Simulation summary

an Ir atom inserted into amorphous Ti42C17N41 (initially placed in the largest voids and relaxed, averaged over sites) was studied in DFT (r2SCAN) (remark: not checked against measurements; a learned potential made the glass), where its solution energy referenced to bulk Ir equals 0.73 eV. the gas-phase ligand-exchange reaction GeCl4 + SiH(CH3)3 → GeHCl3 + SiCl(CH3)3 was studied in ωB97X-D3(BJ), where its entropy of the singlet transition state relative to the separated reactants at 298 K and 1 bar equals -155.5 J/(mol K) and its vibrational zero-point component of Δ‡H on the singlet PES referenced to the separated reactants equals 2.6 kJ/mol. gaseous PbBr3 (name: lead tribromide) was studied in ωB97X-D3(BJ), where its Pb Hirshfeld charge equals 0.47 e, its Hirshfeld charge on each Br atom equals -0.16 e, its Pb Hirshfeld spin population equals 0.34 and its per-atom Br Hirshfeld spin population equals 0.22. an extra Mg atom in amorphous MgAl2O4 (charge +2, mean over cells) was studied in DFT (r2SCAN) (remark: a learned potential made the glass), where its Bader charge of Mg in the initial state of the migration equals 1.75 e, its net spin moment at the start of migration equals 0 Bohr magnetons, its distance between Mg and the closest neighboring atom in the initial configuration for migration equals 1.96 Å and its strain energy of the amorphous host at the initial state of the hop equals 3.54 eV. Within rev-vdW-DF2, Co(EtCp)2 adsorbed on Si-terminated CoSi2(111) is found to have a ZPE change on adsorption of 0.1 eV, a net adsorbate charge (Bader partitioning of the electron density) of 0.62 e, a ΔΦ upon adsorption (1 adsorbate per 1.49 nm²) of -2.09 eV and a harmonic ν_max of the adsorbate of 3145 cm^-1. Within r2SCAN+rVV10, the reaction GeH4(g) → GeH3* + H* (dissociative adsorption) at the two atoms of one dimer (bare Si and bare Si) on clean Si(001)-2×1 at an in-plane strain of +3.0% (surface cell area 2.51 nm²) is found to have a d_Ge-Si (new bond, final state) of 2.39 Å and a d_H-Si (new bond, final state) of 1.49 Å. Within ωB97X-D3(BJ), gaseous GaH(OMe)⁻ (singlet, anion of: hydrido(methoxo)gallium) is found to have a distance between the central Ga atom and a coordinating H atom of 1.743 Å, a R_Ga–O of 1.905 Å and a H–Ga–O angle of 95 degrees. Within r2SCAN ΔSCF on r2SCAN+rVV10 geometries, a Cl atom (in C3H8ClOSi; bonded to Si; accepting an H bond from O) of the adsorbed product of the step O-Si(nPr)Cl2* + H2O → O-Si(nPr)Cl(OH)* + HCl (earlier: Si(nPr)Cl3 binds at O-H and loses Cl as HCl) on amorphous SiO2 with 4.1 OH per nm² (coverage 0.69 per nm²) (remark: its lab check passed, but had no case like this; one small patch, and a learned potential made the glass; the surface is metastable, as it has a lower form; the product may have lower forms) is found to have a Cl 2p3/2 BE (vs. E_vac of the adsorbate-free surface, one-point calibration to experiment) of 205.58 eV. a single Mo adatom on two layers of pseudomorphic Cu on Ir(111) was studied in RPBE (remark: not checked against measurements; the adatom is metastable, as it's lower once it enters or rearranges the surface; functionals disagree on its spin; the added element's arrangement is assumed), where its surface migration energy by the hopping mechanism, easiest direction equals 0.009 eV and its activation energy for adatom exchange with a surface atom equals 0.396 eV. Within one-shot HSE06 on r2SCAN+rVV10 orbitals and geometries, a slab model of the monoclinic ZrO2 (111) surface (P21/c, free-standing, 3 cation layers) (in-plane lattice: relaxed, reference area: as cut, surfaces: bare) (remark: not checked against measurements; the k-mesh can miss a band edge) is found to have an electron affinity from the bulk CBM, averaged over both surfaces of 2.66 eV. Within rev-vdW-DF2//r2SCAN+rVV10, the reaction O-H* + Mo(PhEt)2 → O-Mo(PhEt)(PhEt·H)* (Mo(PhEt)2 = bis(ethylbenzene)molybdenum) at a full inhibitor layer of butylphosphonic acid (bound by BuPO3H2 + OH* → PC4H10O3* + H2O; 5.4 per nm²), less one molecule per cell, on OH-terminated amorphous Al2O3 (7.2 OH nm⁻²) (1.11 nm² surface unit cell) (remark: not checked against measurements; crowded by its periodic images; from a constrained structure, not a true saddle; one patch of a glass that a learned potential made; the reference layer relaxed to a lower form; the slab has a lower form) is found to have an Ea from the adsorbed state of 8.90 eV. A Hf atom (bonded to 6 O at 1.99 to 2.25 Å; 2.4 Å from the defect's centre; 0.5 Å into the amorphous HfO2 from the interface) at an O vacancy (charge 0; 1.6 Å into the amorphous In3GaZn2O8 from the interface) in a stack of HfO2 on In3GaZn2O8 (both amorphous) was studied in hybrid DFT (HSE06) (remark: one small model of the interface), where its Hf IAO charge (ground state) equals 1.51 e. the protonolysis reaction SiHCl3(g) + HCl(g) → SiCl4(g) + H2(g) was studied in transition-state theory with Eckart tunneling on ωB97M-V//ωB97X-D3(BJ) (remark: this method missed its lab check on rates), where its log10 P_rxn (per collision, T = 100 °C, high-pressure limit) equals -28.6, its log10 P_rxn (per collision, T = 200 °C, high-pressure limit) equals -23.4, its log10 P_rxn (per collision, T = 300 °C, high-pressure limit) equals -20.0 and its log10 P_rxn (per collision, T = 400 °C, high-pressure limit) equals -17.5. The reaction Si-CH3 + H2S → Si-SH + CH4 of one molecule with one Si-CH3 bond in a-SiCN:H with 39 at.% H (modeled as Si36N22C28H54) (for one representative 1.86 Å Si–C bond, attacked Si coordinated by 2 N and 2 C, leaving C by 3 H and 1 Si, at 110°, 111° and 112° to the breaking bond) was studied in PBE0-D3(BJ) on r2SCAN+rVV10 geometries (remark: barely checked against measurements; the glass is a bond-switching model; probably about 0.2 eV too low, to judge by coupled cluster on molecules), where its relative TS energy ΔETS (w.r.t. the gas-phase reactant and guest-free glass) equals 1.91 eV and its E_act with respect to the molecule's most favorable state next to the bond equals 2.23 eV. An As atom (bonded to 3 H, and to Ti of the surface) of intact adsorbed AsH3 on clean C54 TiSi2(001) surface (adsorbed at an areal density of 0.64/nm²) was studied in r2SCAN ΔSCF on r2SCAN+rVV10 geometries (remark: not checked against measurements; the thin slab distorts; the surface is metastable, as it has a lower form; at best metastable, as a reacted form is lower), where its shift in As 3d5/2 core ionisation energy (binding energy plus adsorbate-free surface work function) relative to arsenic attached to 3 H in AsH3 gas equals -2.17 eV, its initial-state (IS) shift of the As 3d5/2 core-electron binding energy from that of As attached to 3 H in gaseous AsH3, corrected by adding the adsorbate-free surface's work function equals 0.92 eV and its screening contribution ΔE_scr to the As 3d5/2 XPS shift from As with 3 H nearest neighbours in AsH3 vapour, after adding the surface's pre-adsorption work function equals -3.09 eV. Within r2SCAN with HSE06 band edges, a nitrogen interstitial (N_i) in hexagonal La2O3 (remark: a lower state may be missing; r2SCAN misplaces the host's 4f levels; the host's gap may be too narrow) is found to have an E(0/−1) - E_VBM of 2.46 eV and an E_CBM - E(0/−1) of 2.82 eV. Within rev-vdW-DF2 on r2SCAN+rVV10 geometries, the reaction Si-C + HCl → Si-Cl + H-C of one molecule with one Si-C bond in organosilicate glass (SiCOH) with CH2 as a quarter of its bridges (modelled as Si32C16O48H32) (at one 1.85 Å bond picked as typical, with the attacked Si bonded to 2 O and 2 C, and the leaving C to 2 H and 2 Si at angles of 110°, 110° and 111° to the bond) (remark: the same calculation in r2SCAN+rVV10 missed its lab check on reaction energies; the glass is a bond-switching model) is found to have a ΔE_rxn (vs. free molecule + empty glass, negative = favourable) of 0.16 eV. A Ga atom (bonded to 4 O; 3.75 Å from the defect) at interstitial H (charge -1; as H on metal; nearest metals Zn at 1.7 Å, In at 1.9 Å, Zn at 3.2 Å, Ga at 3.3 Å and Ga at 3.3 Å) in amorphous In-Ga-Zn oxide (In:Ga:Zn = 1:1:2) was studied in LAK on r2SCAN geometries (remark: such values missed their lab check; a learned potential made the glass; usually not the lowest form at this charge), where its ⁷¹Ga quadrupole coupling C_Q (eQV_zz/h) equals 13.1 MHz. tetragonal ZrO2:In,Ta (P42/nmc, 12.5% In and 12.5% Ta relative to all cations) (cell and ions relaxed to zero stress, single Zr24In4Ta4O64 SQS cell) was studied in DFT (r2SCAN) (remark: not checked against measurements; the tetragonal cell has distorted in this method), where its computed bandgap (counting any defect levels) equals 4.42 eV. Within transition-state theory on HSE06-D3(BJ)//r2SCAN+rVV10, bis(ethylcyclopentadienyl)ruthenium adsorbed on a full inhibitor layer of butanethiol (bound by BuSH + OH* → C4H9S* + H2O; 3.3 per nm²) on OH-terminated amorphous HfO2 (6.7 OH nm⁻²) (1.19 nm² surface unit cell) (remark: not checked against measurements; one patch of a glass that a learned potential made; with estimated vibrations) is found to have an Arrhenius activation energy of molecular desorption at 250 °C of 0.72 eV, a log10 of the molecular desorption rate constant in s⁻¹ at 150 °C of 9.7, a log10 of the molecular desorption rate constant in s⁻¹ at 250 °C of 11.3 and a log10 of the molecular desorption rate constant in s⁻¹ at 350 °C of 12.4. H + MoO2I2 → HI + MoO2I (abstraction, gas phase) was studied in ωB97X-D3(BJ), where its ΔS of reaction at 1 bar and 298 K equals 59.0 J/(mol K) and its ZPE contribution to the enthalpy of reaction equals 9.9 kJ/mol. The 14 Ga atoms in amorphous In-Ga-Zn oxide (In:Ga:Zn = 2:1:2) (defect-free, quenched sample 4) was studied in DFT (r2SCAN) (remark: not checked against measurements; a learned potential made the glass), where its site-to-site standard deviation of the initial-state gallium 1s core-level shift equals 0.19 eV, its minimum initial-state Ga 1s binding energy shift relative to the mean equals -0.34 eV and its highest initial-state Ga 1s core-level shift (CLS) with respect to the atoms' mean binding energy equals 0.27 eV. Within DFT (PBEsol), Al-site W at the [001] symmetric tilt Σ5 (310) boundary in the L1₂ intermetallic Al3Sc (1.06 nm² per solute atom) (remark: not checked against measurements) is found to have a solute-induced change in the work of separation per solute atom in the Rice-Wang model, lowest-energy site on either fracture surface (negative = embrittling) of 0.88 eV. Within ωB97M-V//ωB97X-D3(BJ), gaseous RhCp(N2) (name: (cyclopentadienyl)(dinitrogen)rhodium) (remark: not checked against measurements) is found to have a VDE (anion) of 1.30 eV. An O atom (bonded to 2 In, 1 Ga and 1 Zn at 1.96 to 2.18 Å) in In-Ga-Zn oxide (amorphous, 2:1:1 metal atomic ratio) (pristine, quenched model 6) was studied in HSE06 on r2SCAN geometries (remark: such values missed their lab check; a learned potential made the glass), where its C_Q(¹⁷O) equals 1.63 MHz. Within RPBE//rev-vdW-DF2, CH2C(CH)C(CH2)O(ads) → CH2C(C)C(CH2)O(ads) + H(ads) on the Ru(10-11) surface is found to have a reaction barrier measured from the adsorbed reactant of 0.58 eV. Within RPBE ΔSCF on r2SCAN+rVV10 geometries, a Zr atom (bonded to 4 N) of gaseous tetrakis(ethylmethylamido)zirconium (Zr(NEtMe)4) (free molecule) (remark: its lab check passed, but lacked some of these elements; less sure for a transition metal in a compound) is found to have a Zr 3d5/2 binding energy shift relative to Zr bonded to 4 Cl in gas-phase ZrCl4 of -4.04 eV. L12 AlPt3 (r2SCAN-relaxed structure) was studied in DFT (PBEsol) (remark: the lattice has imaginary phonons at 295 K in one or more functionals), where its ⟨vF⟩ equals 4.28 ×10⁵ m/s. the gas-phase dissociative electron attachment e⁻ + c-C4H8 → C4H7 (SMILES [CH]1CCC1) + H⁻ (parent molecule: cyclobutane) was studied in ωB97M-V//ωB97X-D3(BJ) (remark: not checked against measurements), where its 0 K thermochemical threshold energy equals 3.43 eV. Within r2SCAN+rVV10, tetragonal (P42/nmc) ZrO2 with La on 3.12% of the cation sites and F on 1.56% of the anion sites (stress-free, one quasi-random Zr31LaO63F cell) (remark: this method missed its lab check) is found to have an energy relative to the polar orthorhombic Pca2_1 phase of 26.8 meV per formula unit. Within ωB97M-V//r2SCAN+rVV10, the reaction La* + 3 F* + CH4(g) → La vacancy + LaF2(CH3)(g) + HF(g) at a top La atom (originally bonded to 9 F) on LaF3 surface with (0001) orientation (surface unit cell of 1.33 nm²) (remark: r2SCAN+rVV10 missed its lab check on which materials etch) is found to have a ΔE_rxn per atom removed (overall reaction) of 9.34 eV. a 5-layer stack of BN in Ab Bc Ab Bc Ca stacking (sites lettered from the bottom, anions in capitals) was studied in optB86b-vdW (remark: not checked against measurements), where its valence band edge referenced to the upper vacuum level equals -5.722 eV and its conduction band edge with respect to the vacuum level above the slab equals -1.529 eV.